Q: What does PBEsol give for a neutral germanium-site vacancy (V_Ge) (next to 2 S and 4 Se) in Sn2Ge3S2Se3 [Cm, No. 8] (30-atom host supercell, chemical potentials taken from the elemental phases)?
A: The formation energy is 0.40 eV.

Task: estimate the r2SCAN result for a neutral In vacancy (site 5 of 6) in In6Ga2P3As5 [P1] (32-atom cell, from the pure elements).
Answer: formation energy 4.12 eV